According to HSE06 ΔSCF on r2SCAN+rVV10 geometries, a Ga atom (bonded to 3 C, and to N of the surface) of intact adsorbed GaMe3 on NH2/NH3-terminated AlN(0001) (3:1, one adsorbate on each top Al atom) (coverage 1.00 × 10¹⁴ cm⁻²) (remark: not checked against measurements; the slab has an unscreened polarization field) has a XPS shift ΔE_B of Ga 2p3/2 relative to Ga with 3 C neighbours in trimethylgallium vapour of -2.72 eV. At the HSE06 ΔSCF on r2SCAN+rVV10 geometries level, a surface Ga atom (bonded to 3 O, and to C of the adsorbate; 2.4 Å below the adsorbate-free surface's top heavy atom) beside reacted GaEt3 (split into C4H10Ga (on O) and C2H5 (on Ga)) on bare amorphous InGaZnO4 (coverage 0.86 per nm²) (remark: its lab check passed, but had no case like this; one small patch, and a learned potential made the glass; other products may be lower) shows a XPS chemical shift of Ga 2p3/2 from the substrate component of -0.32 eV. According to r2SCAN ΔSCF on r2SCAN+rVV10 geometries, a surface Ga atom (bonded to 3 O, and to O of the adsorbate; 0.1 Å below the adsorbate-free surface's top heavy atom) beside reacted hexafluoroacetylacetone (enol) (split into C5HF6O2 (on Ga and O) and H (on O)) on bare β-Ga2O3(010) (coverage 0.73 per nm²) (remark: its lab check passed, but had no case like this; the surface is metastable, as it has a lower form; other products may be lower) has a XPS chemical shift of Ga 2p3/2 from the substrate component of 0.33 eV, an initial-state contribution to the Ga 2p3/2 core-level shift relative to the substrate peak of 0.19 eV and a final-state contribution to the Ga 2p3/2 core-level shift relative to the substrate peak of 0.14 eV. At the r2SCAN ΔSCF on r2SCAN+rVV10 geometries level, a Ga atom (in a molecule with no bond to the surface; bonded to 3 C) of intact adsorbed GaEt3 on amorphous SiO2 with 4.1 Si-CH3 per nm² (coverage 0.69 per nm²) (remark: not checked against measurements; one small patch, and a learned potential made the glass) shows a core-level Ga 2p3/2 binding-energy shift (relative to Ga bonded to 3 C in gaseous GaEt3) of -1.51 eV, an initial-state part of the Ga 2p3/2 shift (relative to Ga bonded to 3 C in gaseous GaEt3) of -0.80 eV and a final-state (screening) part of the Ga 2p3/2 shift (relative to Ga bonded to 3 C in gaseous GaEt3) of -0.71 eV. At the RPBE ΔSCF on r2SCAN+rVV10 geometries level, a Ga atom (bonded to 3 C) of intact adsorbed GaMe3 on bare Ir(111) (coverage 0.98 per nm²) (remark: not checked against measurements; at best metastable, as a reacted form is lower; a charge-transfer final state, so the main line may lie higher) shows a core-level Ga 2p3/2 binding-energy shift (relative to Ga bonded to 3 C in gaseous GaMe3, after adding the adsorbate-free surface's work function) of -0.60 eV. At the PBEsol ΔSCF on r2SCAN+rVV10 geometries level, a surface Ga atom (bonded to H and 3 N; level with the surface's top heavy atom; one of 9 alike) of GaN(0001), with H on three in four of the top Ga atoms (remark: its lab check passed, but had no case like this; the slab has an unscreened polarization field; the slab's own field lowers the top's lines by roughly 0.2 eV against the substrate's) shows a XPS chemical shift of Ga 2p3/2 from the substrate component of -0.32 eV. According to PBEsol ΔSCF on r2SCAN+rVV10 geometries, a Ga atom (in C4H10Ga; bonded to 2 C, and to 3 Ru of the surface) of reacted GaEt3 (split into C4H10Ga (on Ru) and C2H5 (on Ru)) on Ru(0001), with a quarter layer of O in hcp hollows (2×2) (coverage 0.99 per nm²) (remark: not checked against measurements; other products may be lower) has a core-level Ga 2p3/2 binding-energy shift (relative to Ga bonded to 3 C in gaseous GaEt3, after adding the adsorbate-free surface's work function) of -1.47 eV. According to r2SCAN ΔSCF on r2SCAN+rVV10 geometries, a surface Ga atom (bonded to 3 As, and to Br of the adsorbate; 0.2 Å below the adsorbate-free surface's top heavy atom) beside reacted HBr (split into Br (on Ga) and H (on As)) on bare GaAs(110) surface (coverage 0.74 × 10¹⁴ cm⁻²) (remark: its lab check passed, but had no case like this; other products may be lower) has a XPS chemical shift of Ga 2p3/2 from the substrate component of -0.25 eV, an initial-state contribution to the Ga 2p3/2 core-level shift relative to the substrate peak of -0.57 eV and a final-state contribution to the Ga 2p3/2 core-level shift relative to the substrate peak of 0.32 eV. At the HSE06 ΔSCF on r2SCAN+rVV10 geometries level, a Ga atom (bonded to Cl) of gaseous gallium monochloride (GaCl) (molecule in isolation) (remark: its lab check passed, but lacked some of these elements) shows a XPS shift ΔE_B of Ga 2p3/2 relative to Ga with 3 C neighbours in trimethylgallium vapour of 2.29 eV. According to r2SCAN ΔSCF on r2SCAN+rVV10 geometries, a Ga atom (bonded to 3 N) of gaseous tris(dimethylamido)gallium (Ga(NMe2)3) (molecule in isolation) (remark: its lab check passed, but lacked some of these elements) has a XPS shift ΔE_B of Ga 2p3/2 relative to Ga with 3 C neighbours in trimethylgallium vapour of -0.55 eV, an initial-state part of the Ga 2p3/2 shift (relative to Ga bonded to 3 C in gaseous GaMe3) of -0.25 eV and a final-state (screening) part of the Ga 2p3/2 shift (relative to Ga bonded to 3 C in gaseous GaMe3) of -0.30 eV. According to HSE06 ΔSCF on r2SCAN+rVV10 geometries, a Ga atom (bonded to 3 C, and to O of the surface) of intact adsorbed GaMe3 on amorphous HfO2 with 6.7 OH per nm² (coverage 0.84 per nm²) (remark: not checked against measurements; one small patch, and a learned potential made the glass) has a XPS shift ΔE_B of Ga 2p3/2 relative to Ga with 3 C neighbours in trimethylgallium vapour of -2.67 eV. At the r2SCAN ΔSCF on r2SCAN+rVV10 geometries level, a Ga atom (in CH3Ga; bonded to C, and to 2 Ru of the surface) of reacted GaMe3 (split into CH3Ga (on Ru), CH3 (on Ru) and CH3 (on Al and Ru)) on bare RuAl(110) (coverage 1.00 per nm²) (remark: not checked against measurements; other products may be lower) shows a core-level Ga 2p3/2 binding-energy shift (relative to Ga bonded to 3 C in gaseous GaMe3, after adding the adsorbate-free surface's work function) of -2.27 eV, an initial-state part of the Ga 2p3/2 shift (relative to Ga bonded to 3 C in gaseous GaMe3, after adding the adsorbate-free surface's work function) of 1.01 eV and a final-state (screening) part of the Ga 2p3/2 shift (relative to Ga bonded to 3 C in gaseous GaMe3, after adding the adsorbate-free surface's work function) of -3.28 eV. According to r2SCAN ΔSCF on r2SCAN+rVV10 geometries, a Ga atom (in C4H10Ga; bonded to 2 C, and to 3 Co of the surface) of reacted GaEt3 (split into C4H10Ga (on Co) and C2H5 (on Co)) on uncovered (0001) face of cobalt (coverage 1.19 × 10¹⁴ cm⁻²) (remark: not checked against measurements; other products may be lower) has a core-level Ga 2p3/2 binding-energy shift (relative to Ga bonded to 3 C in gaseous GaEt3, after adding the adsorbate-free surface's work function) of -1.73 eV, an initial-state part of the Ga 2p3/2 shift (relative to Ga bonded to 3 C in gaseous GaEt3, after adding the adsorbate-free surface's work function) of 1.22 eV and a final-state (screening) part of the Ga 2p3/2 shift (relative to Ga bonded to 3 C in gaseous GaEt3, after adding the adsorbate-free surface's work function) of -2.95 eV. At the RPBE ΔSCF on r2SCAN+rVV10 geometries level, a Ga atom (in C2H6Ga; bonded to 2 C, and to 2 Ni of the surface) of reacted GaMe3 (split into C2H6Ga (on Ni) and CH3 (on Al and Ni)) on bare NiAl(110) surface (coverage 1.08 × 10¹⁴ cm⁻²) (remark: not checked against measurements; other products may be lower) shows a core-level Ga 2p3/2 binding-energy shift (relative to Ga bonded to 3 C in gaseous GaMe3, after adding the adsorbate-free surface's work function) of -2.24 eV. At the HSE06 ΔSCF on r2SCAN+rVV10 geometries level, a Ga atom (bonded to 6 O) of gaseous tris(acetylacetonato)gallium (Ga(acac)3) (molecule in isolation) (remark: its lab check passed, but lacked some of these elements) shows a XPS shift ΔE_B of Ga 2p3/2 relative to Ga with 3 C neighbours in trimethylgallium vapour of -0.47 eV. According to r2SCAN ΔSCF on r2SCAN+rVV10 geometries, a Ga atom (in C4H10Ga; bonded to 2 C, and to 4 Mo of the surface) of reacted GaEt3 (split into C4H10Ga (on Mo) and C2H5 (on Mo)) on uncovered (110) face of molybdenum (coverage 0.89 × 10¹⁴ cm⁻²) (remark: not checked against measurements; other products may be lower) has a core-level Ga 2p3/2 binding-energy shift (relative to Ga bonded to 3 C in gaseous GaEt3, after adding the adsorbate-free surface's work function) of -2.14 eV, an initial-state part of the Ga 2p3/2 shift (relative to Ga bonded to 3 C in gaseous GaEt3, after adding the adsorbate-free surface's work function) of 1.05 eV and a final-state (screening) part of the Ga 2p3/2 shift (relative to Ga bonded to 3 C in gaseous GaEt3, after adding the adsorbate-free surface's work function) of -3.19 eV. According to HSE06 ΔSCF on r2SCAN+rVV10 geometries, a Ga atom (in C2H6Ga; bonded to 2 C, and to Cl of the surface) of reacted GaMe3 (split into C2H6ClGa (with Cl from the slab, with no bond to the surface) and CH3 (on Si)) on Si(100)-(2×1), with one Cl on each dimer atom (coverage 0.85 per nm²) (remark: not checked against measurements; other products may be lower) has a XPS shift ΔE_B of Ga 2p3/2 relative to Ga with 3 C neighbours in trimethylgallium vapour of 0.09 eV. At the r2SCAN ΔSCF on r2SCAN+rVV10 geometries level, a Ga atom (bonded to 3 C, and to O of the surface) of intact adsorbed GaMe3 on bare MgO(100) surface (coverage 0.71 × 10¹⁴ cm⁻²) (remark: not checked against measurements) shows a XPS shift ΔE_B of Ga 2p3/2 relative to Ga with 3 C neighbours in trimethylgallium vapour of -2.22 eV, an initial-state part of the Ga 2p3/2 shift (relative to Ga bonded to 3 C in gaseous GaMe3) of -1.08 eV and a final-state (screening) part of the Ga 2p3/2 shift (relative to Ga bonded to 3 C in gaseous GaMe3) of -1.14 eV. At the PBEsol ΔSCF on r2SCAN+rVV10 geometries level, a Ga atom (bonded to 3 N) of gaseous tris(diethylamido)gallium (Ga(NEt2)3) (molecule in isolation) (remark: its lab check passed, but lacked some of these elements) shows a XPS shift ΔE_B of Ga 2p3/2 relative to Ga with 3 C neighbours in trimethylgallium vapour of -0.80 eV.